| Compound | Space group | Functional | Bulk modulus [GPa] |
|---|---|---|---|
| IrPdZnGa | P4mm | r²SCAN | 198 |
| CuGa2AsTe2 | I-4m2 | r2SCAN+rVV10 | 63 |